First-principles data

compound  symmetry  system  functional  remark  ΔEf [eV]
tetragonal cesium rubidium lithium selenide (CsRbLi₂Se₂)  P4mm, #99  neutral missing Se atom (site 2 of 2), 48-atom host supercell, chemical potentials taken from the elemental phases  r2SCAN+SOC  doubtful: it includes the strain energy of another functional's geometry  5.01
rhombohedral indium gallium antimonide (InGa₆Sb₇)  R3m, #160  neutral In-on-Sb antisite (site 3 of 7), 42-atom host supercell, chemical potentials taken from the elemental phases  hybrid DFT (HSE06)  doubtful: it includes the strain energy of another functional's geometry  1.87
trigonal potassium palladium fluoride (K₂PdF₆)  P3̄m1, #164  neutral missing K atom, 27-atom host supercell, chemical potentials taken from the elemental phases  AM05  doubtful: it includes the strain energy of another functional's geometry  6.25
CaCu4In  F-43m  neutral Cu vacancy, 24-atom cell, from the pure elements  PET-OMat-S (machine-learned potential)  -  0.94
orthorhombic lanthanum tin germanide (La₅SnGe₂)  Fmmm, #69  neutral missing La atom (8-fold site), 32-atom host supercell, chemical potentials taken from the elemental phases  MACE-MPA-0 (machine-learned potential)  -  1.90
GaAl5Sb6  Pmm2  neutral Ga-on-Sb antisite (site 1 of 4), 48-atom cell, from the pure elements  MACE-MPA-0 (machine-learned potential)  -  1.19
hexagonal Zr-Cu compound ZrCu₅  P6/mmm, #191  neutral missing Cu atom (12-fold site), 36-atom supercell, Cu-rich conditions  WC  doubtful: it includes the strain energy of another functional's geometry  1.49
tetragonal Nb-Ru compound Nb₅Ru₃  P4/mmm, #123  neutral missing Nb atom (site 3 of 3), 32-atom supercell, Ru-rich conditions  DFT-PBEsol  -  1.74
monoclinic ordered In₀.₁₂₅Ga₀.₈₇₅As  Pm, #6  neutral missing As atom (site 8 of 8), 32-atom host supercell, chemical potentials taken from the elemental phases  DFT-PBEsol  -  3.04
skutterudite CeRu₄P₁₂  -  neutral P-on-Ru antisite, 34-atom host supercell, chemical potentials taken from the elemental phases  GAM  doubtful  2.85
tetragonal Al2 Fe1 Ir2 Pd1 Ti2  P4̄m2, #115  neutral Fe-on-Al antisite, 32-atom host supercell, chemical potentials taken from the elemental phases  DFT-PBEsol  -  1.93
Sr4As2Te  I41/amd  neutral Te-on-As antisite, 28-atom cell, from the pure elements  DFT-PBEsol  -  -0.33